When a suspended (001)-oriented film, 1.94 nm in thickness, of tetragonal Al3Zr (I4/mmm, no. 139) (D0₂₃ structure, 13 atomic layers, Al-terminated on both faces with the cut 2.14 Å above the next Al/Zr layer, 300 K, current along [110]) is calculated with r2SCAN meta-GGA (remark: not checked against measurements), the ballistic conductance per unit width for a Fermi level shift of -0.2 eV is 9.88 G₀/nm, the ballistic conductance per unit width for a Fermi level shift of -0.1 eV is 11.6 G₀/nm, the ballistic conductance per unit width for a Fermi level shift of +0.1 eV is 13.2 G₀/nm and the ballistic conductance per unit width for a Fermi level shift of +0.2 eV is 13.4 G₀/nm.

When a suspended (101)-oriented film, 0.36 nm in thickness, of tetragonal Ru2Al3 (I4/mmm, no. 139) (6 atomic layers, symmetric Al termination, as-cut d_12 = 0.58 Å to the subsurface Al layer, T = 300 K, I ∥ [1-1-1]) is calculated with RPBE on rescaled r²SCAN geometries (remark: not checked against measurements; partly reconstructed from the ideal cut), the ballistic conductance per unit width for a Fermi level shift of -0.2 eV is 2.42 G₀/nm, the ballistic conductance per unit width for a Fermi level shift of -0.1 eV is 1.92 G₀/nm, the ballistic conductance per unit width for a Fermi level shift of +0.1 eV is 1.50 G₀/nm and the ballistic conductance per unit width for a Fermi level shift of +0.2 eV is 1.68 G₀/nm.

When a free-standing 1.48 nm thick (0001) film of VSi2 (P6222) (7 atomic layers, 300 K, current along [10-10]) is calculated with PBEsol on rescaled r²SCAN geometries (remark: not checked against measurements), the ballistic conductance per unit width for a Fermi level shift of -0.2 eV is 7.27 G₀/nm, the ballistic conductance per unit width for a Fermi level shift of -0.1 eV is 7.01 G₀/nm, the ballistic conductance per unit width for a Fermi level shift of +0.1 eV is 6.95 G₀/nm and the ballistic conductance per unit width for a Fermi level shift of +0.2 eV is 6.56 G₀/nm.

We ran RPBE on rescaled r²SCAN geometries on a free-standing 1.14 nm thick (001) film of TaP (I41md) (8 atomic layers, unlike faces with the top one Ta-terminated, with 9 H atoms/nm² adsorbed in an ordered layer on the top face, 300 K, current along the more conductive in-plane <100> axis) (remark: not checked against measurements) and found that its conductance per unit width in the ballistic limit is 6.70 G₀/nm, its ballistic conductance per unit area is 0.452 ×10¹⁵ S/m², its ratio of ballistic conductance per cross-sectional area to that of the bulk is 8.97 and its electrical conductivity normalized to the bulk value for the same constant relaxation time is 6.87.

We ran RPBE on rescaled r²SCAN geometries on a suspended (010)-oriented film, 4.28 nm in thickness, of orthorhombic TiSi2 (Cmcm, no. 63) ([100] transport at 300 K, 31 atomic layers, two Si-terminated surfaces with an as-cut outer Si–Ti interlayer distance of 1.99 Å) (remark: not checked against measurements) and found that its ballistic conductance per unit width for a Fermi level shift of -0.2 eV is 23.6 G₀/nm, its ballistic conductance per unit width for a Fermi level shift of -0.1 eV is 22.5 G₀/nm, its ballistic conductance per unit width for a Fermi level shift of +0.1 eV is 18.9 G₀/nm and its ballistic conductance per unit width for a Fermi level shift of +0.2 eV is 19.2 G₀/nm.

We ran PBEsol on rescaled r²SCAN geometries on a suspended (111)-oriented film, 5 nm in thickness, of cubic Au (Fm-3m, no. 225) (21-layer slab at 300 K, current in the [10-1] direction) (remark: not checked against measurements) and found that its ballistic conductance per unit width for a Fermi level shift of -0.2 eV is 56.8 G₀/nm, its ballistic conductance per unit width for a Fermi level shift of -0.1 eV is 57.2 G₀/nm, its ballistic conductance per unit width for a Fermi level shift of +0.1 eV is 58.4 G₀/nm and its ballistic conductance per unit width for a Fermi level shift of +0.2 eV is 58.8 G₀/nm.

When a free-standing 3.1 nm thick (0001) film of Al3Ir (P63/mmc) (24 atomic layers, both faces Al-terminated and cut 1.32 Å above the next Al/Ir layer, 300 K, current along [11-20]) is calculated with PBEsol on rescaled r²SCAN geometries (remark: not checked against measurements), the ballistic conductance per unit width for a Fermi level shift of -0.2 eV is 12.6 G₀/nm, the ballistic conductance per unit width for a Fermi level shift of -0.1 eV is 12.6 G₀/nm, the ballistic conductance per unit width for a Fermi level shift of +0.1 eV is 12.3 G₀/nm and the ballistic conductance per unit width for a Fermi level shift of +0.2 eV is 12.6 G₀/nm.

When a suspended (110)-oriented film, 1.14 nm in thickness, of cubic Cu (Fm-3m, no. 225) (9 layers of atoms, upper face decorated with ordered nitrogen adatoms (5.5 nm⁻²), J ∥ [001], T = 300 K) is calculated with PBEsol on rescaled r²SCAN geometries (remark: not checked against measurements), the ballistic conductance per unit width for a Fermi level shift of -0.2 eV is 8.00 G₀/nm, the ballistic conductance per unit width for a Fermi level shift of -0.1 eV is 8.96 G₀/nm, the ballistic conductance per unit width for a Fermi level shift of +0.1 eV is 8.96 G₀/nm and the ballistic conductance per unit width for a Fermi level shift of +0.2 eV is 9.35 G₀/nm.

We ran PBEsol on rescaled r²SCAN geometries on a free-standing 1.11 nm thick (001) film of NiSi (Pnma) (16 atomic layers, both faces Si-terminated and cut 0.59 Å above the next Ni layer, with 5.9 F atoms/nm² adsorbed in an ordered layer on the top face, 300 K, current along [010]) (remark: not checked against measurements) and found that its conductance per unit width in the ballistic limit is 8.39 G₀/nm, its ballistic conductance per unit area is 0.585 ×10¹⁵ S/m², its ratio of ballistic conductance per cross-sectional area to that of the bulk is 1.01, its electrical conductivity normalized to the bulk value for the same constant relaxation time is 0.822 and its ballistic conductance ratio G/G_clean (same crystallographic direction) is 1.06.

We ran r2SCAN meta-GGA on a suspended (112)-oriented film, 1.09 nm in thickness, of tetragonal NbP (I41md, no. 109) ([1-10] transport at 300 K, asymmetrically terminated film of 10 atomic planes, Nb-terminated top side decorated with ordered F adatoms at an areal density of 3.4 nm⁻²) (remark: not checked against measurements; magnetic here, unlike the bulk, perhaps spuriously; functionals differ widely on its moments) and found that its conductance per unit width in the ballistic limit is 2.76 G₀/nm, its ballistic conductance per unit area is 0.196 ×10¹⁵ S/m², its ratio of ballistic conductance per cross-sectional area to that of the bulk is 2.96, its electrical conductivity normalized to the bulk value for the same constant relaxation time is 1.21, its majority-spin ballistic conductance fraction G_maj/(G_maj + G_min) is 63 % and its ballistic conductance ratio G/G_clean (same crystallographic direction) is 1.13.

We ran r2SCAN meta-GGA on a suspended (111)-oriented film, 3.08 nm in thickness, of cubic Rh (Fm-3m, no. 225) (14 layers of atoms, upper face decorated with ordered hydrogen adatoms (8 nm⁻²), J ∥ [1-21], T = 300 K) (remark: not checked against measurements; magnetic here, unlike the bulk, perhaps spuriously; functionals differ widely on its moments) and found that its ballistic conductance per unit width for a Fermi level shift of -0.2 eV is 69.4 G₀/nm, its ballistic conductance per unit width for a Fermi level shift of -0.1 eV is 68.7 G₀/nm, its ballistic conductance per unit width for a Fermi level shift of +0.1 eV is 67.3 G₀/nm and its ballistic conductance per unit width for a Fermi level shift of +0.2 eV is 66.3 G₀/nm.

We ran PBEsol + non-self-consistent spin-orbit coupling on rescaled r²SCAN geometries on a suspended (10-11)-oriented film, 0.78 nm in thickness, of hexagonal TaSi2 (P6222, no. 180) (20 atomic layers, symmetric Si termination, as-cut d_12 = 0.67 Å to the subsurface Si layer, T = 300 K, I ∥ [11-2-3]) (remark: not checked against measurements) and found that its ballistic conductance per unit width for a Fermi level shift of -0.2 eV is 1.75 G₀/nm, its ballistic conductance per unit width for a Fermi level shift of -0.1 eV is 1.52 G₀/nm, its ballistic conductance per unit width for a Fermi level shift of +0.1 eV is 2.45 G₀/nm and its ballistic conductance per unit width for a Fermi level shift of +0.2 eV is 3.17 G₀/nm.

When a suspended (101)-oriented film, 1.19 nm in thickness, of tetragonal MoSi2 (I4/mmm, no. 139) (12 atomic planes, both sides ending in Si 0.99 Å above the adjacent Mo plane as cut, ordered N overlayer adsorbed on the upper side at 7.4 atoms nm⁻², current in the [1-1-1] direction at 300 K) is calculated with r2SCAN meta-GGA (remark: not checked against measurements; partly reconstructed from the ideal cut), the conductance per unit width in the ballistic limit is 4.32 G₀/nm, the ballistic conductance per unit area is 0.282 ×10¹⁵ S/m², the ratio of ballistic conductance per cross-sectional area to that of the bulk is 2.09, the electrical conductivity normalized to the bulk value for the same constant relaxation time is 0.944 and the ballistic conductance ratio G/G_clean (same crystallographic direction) is 0.693.

When a suspended (10-10)-oriented film, 0.44 nm in thickness, of trigonal Ta2N (P-3m1, no. 164) (5 atomic layers, symmetric Ta termination, as-cut d_12 = 0.89 Å to the subsurface Ta layer, T = 300 K, I ∥ [0001]) is calculated with r2SCAN meta-GGA (remark: not checked against measurements), the ballistic conductance per unit width for a Fermi level shift of -0.2 eV is 4.91 G₀/nm, the ballistic conductance per unit width for a Fermi level shift of -0.1 eV is 5.15 G₀/nm, the ballistic conductance per unit width for a Fermi level shift of +0.1 eV is 5.60 G₀/nm and the ballistic conductance per unit width for a Fermi level shift of +0.2 eV is 4.93 G₀/nm.

When a free-standing 1.32 nm thick (0001) film of NbSi2 (P6222) (6 atomic layers, 300 K, current along [11-20]) is calculated with PBEsol + non-self-consistent spin-orbit coupling on rescaled r²SCAN geometries (remark: not checked against measurements), the conductance per unit width in the ballistic limit is 7.57 G₀/nm, the ballistic conductance per unit area is 0.447 ×10¹⁵ S/m², the ratio of ballistic conductance per cross-sectional area to that of the bulk is 1.24 and the electrical conductivity normalized to the bulk value for the same constant relaxation time is 0.884.

We ran RPBE on rescaled PBEsol geometries on a suspended (111)-oriented film, 1.8 nm in thickness, of cubic Ni (Fm-3m, no. 225) (9-layer slab at 300 K, current in the [10-1] direction) (remark: not checked against measurements) and found that its ballistic conductance per unit width for a Fermi level shift of -0.2 eV is 35.8 G₀/nm, its ballistic conductance per unit width for a Fermi level shift of -0.1 eV is 36.6 G₀/nm, its ballistic conductance per unit width for a Fermi level shift of +0.1 eV is 37.7 G₀/nm and its ballistic conductance per unit width for a Fermi level shift of +0.2 eV is 34.2 G₀/nm.